Zr₆AuSn₂ (#157); LDA; electronic density of states near the Fermi level (within about 0.4 eV) 1.033 states/eV per atom
Ir₄W₄PO₁₉ (#8); vdW-DF3-opt2; electronic density of states near the Fermi level (within about 0.4 eV) 0.295 states/eV per atom
Mo2V2S7Se (P1), P substituting for S (site 1 of 7), 1 in 14; rVV10; electronic density of states near the Fermi level (within about 0.4 eV) 0.499 states/eV per atom
Sc₈C₃NS₃ (#166), neutral sulfur interstitial (Sᵢ), 30-atom host supercell; LDA; electronic density of states near the Fermi level (within about 0.4 eV) 0.261 states/eV per atom
Nb₃WS₈ (#8), neutral vacant sulfur site (Va_S) (site 7 of 8), 36-atom host supercell; r2SCAN+rVV10; electronic density of states near the Fermi level (within about 0.4 eV) 0.495 states/eV per atom
ZrIrNi (#11); r2SCAN+rVV10; electronic density of states near the Fermi level (within about 0.4 eV) 0.718 states/eV per atom
Y₂Pd₂Ga₃ (#12), neutral vacant palladium site (Va_Pd), 28-atom host supercell; PBEsol; electronic density of states near the Fermi level (within about 0.4 eV) 0.586 states/eV per atom
Zr5Sn3Si (P63/mcm); r2SCAN; electronic density of states near the Fermi level (within about 0.4 eV) 0.550 states/eV per atom
Mg5Rh4Pt (P4/mmm); r2SCAN+SOC; electronic density of states near the Fermi level (within about 0.4 eV) 0.516 states/eV per atom
Cs₂BiF₆ (#164), neutral vacant fluorine site (Va_F), 27-atom host supercell; r2SCAN (remark: doubtful: the average over energy may be far from the value at the Fermi level itself, and can even change the other way); electronic density of states near the Fermi level (within about 0.4 eV) 0.172 states/eV per atom
Ca₂PdZn₇ (#21), calcium-site yttrium (Y_Ca), 1 of 6 replaced; HSE06 (remark: doubtful); electronic density of states near the Fermi level (within about 0.4 eV) 0.350 states/eV per atom
Mg₂Pt₃Pd₈ (#2), neutral vacant palladium site (Va_Pd) (next to 2 Mg, 8 Pd and 2 Pt), 26-atom host supercell; r2SCAN+SOC; electronic density of states near the Fermi level (within about 0.4 eV) 0.954 states/eV per atom
Mg₁₄YMn (#187), neutral manganese on the magnesium site (Mn_Mg) (next to 12 Mg), 32-atom host supercell; PBEsol; electronic density of states near the Fermi level (within about 0.4 eV) 0.609 states/eV per atom; spin polarization near EF -20.01 %; total magnetization of the cell 12.06 Bohr magnetons; largest local magnetic moment (spin contribution) 4.035 Bohr magnetons
Sr₃Nb₄O₁₂ (#204); LDA; electronic density of states near the Fermi level (within about 0.4 eV) 0.169 states/eV per atom
MgLa₂Ga₂ (#127), gallium-site zinc (Zn_Ga), 1 of 12 replaced; HSE06; electronic density of states near the Fermi level (within about 0.4 eV) 0.856 states/eV per atom
Ta₂Nb₂Ir₅ (#71); r2SCAN+SOC (remark: doubtful: the cells may differ in a second way, such as a distortion that only some of them made, so their differences needn't come from the stated change); electronic density of states near the Fermi level (within about 0.4 eV) 0.542 states/eV per atom
SnSi₅ (#36), silicon-site indium (In_Si) (site 2 of 5), 1 of 30 replaced; PBEsol; electronic density of states near the Fermi level (within about 0.4 eV) 0.096 states/eV per atom
BaNi₄Au₈ (#139), neutral oxygen interstitial (Oᵢ), 26-atom host supercell; r2SCAN; electronic density of states near the Fermi level (within about 0.4 eV) 0.799 states/eV per atom
Ir₂Al₃ (#164); optB88-vdW; electronic density of states near the Fermi level (within about 0.4 eV) 0.485 states/eV per atom
MnWN₂ (#194); HSE06; electronic density of states near the Fermi level (within about 0.4 eV) 0.108 states/eV per atom; spin polarization near EF 14.49 %; largest local magnetic moment (spin contribution) 4.101 Bohr magnetons
Pt9Sn2Bi (P4/mmm), neutral Sn vacancy, 24-atom cell; HSE06; electronic density of states near the Fermi level (within about 0.4 eV) 0.405 states/eV per atom
Zr₄PdAg (#123), neutral vacant palladium site (Va_Pd), 24-atom host supercell; r2SCAN; electronic density of states near the Fermi level (within about 0.4 eV) 0.663 states/eV per atom
CoNi₃Ge₂Si₂ (#38), cobalt-site platinum (Pt_Co), 1 of 4 replaced; N12; electronic density of states near the Fermi level (within about 0.4 eV) 0.248 states/eV per atom
LaIrAl₆ (#123), lanthanum-site barium (Ba_La), 1 of 4 replaced; r2SCAN+SOC; electronic density of states near the Fermi level (within about 0.4 eV) 0.322 states/eV per atom
CaCu₆As₂ (#123), neutral arsenic on the copper site (As_Cu) (12-fold site), 36-atom host supercell; r2SCAN; electronic density of states near the Fermi level (within about 0.4 eV) 0.288 states/eV per atom
A15 Mo₃Si, molybdenum-site tantalum (Ta_Mo), 1 of 24 replaced; vdW-DF2; electronic density of states near the Fermi level (within about 0.4 eV) 0.489 states/eV per atom
ScIrAu₂ (#123), neutral vacant gold site (Va_Au), 32-atom host supercell; HSE06; electronic density of states near the Fermi level (within about 0.4 eV) 0.181 states/eV per atom
Pt₄S₄Se₃Te (#6), neutral vacant platinum site (Va_Pt) (site 3 of 4), 24-atom host supercell; HISS; electronic density of states near the Fermi level (within about 0.4 eV) 0.116 states/eV per atom
Zr₂GaSb₃ (#115); PBEsol; electronic density of states near the Fermi level (within about 0.4 eV) 0.367 states/eV per atom
HfPdNiAl (P-3m1); r2SCAN+SOC; electronic density of states near the Fermi level (within about 0.4 eV) 0.481 states/eV per atom
Hf2Zr4TiN7 (Cm), neutral N vacancy (site 4 of 7), 42-atom cell; BEEF-vdW; electronic density of states near the Fermi level (within about 0.4 eV) 0.360 states/eV per atom
Ta4AuC2As (P-6m2), Si substituting for As, 1 in 4; HSE06; electronic density of states near the Fermi level (within about 0.4 eV) 0.295 states/eV per atom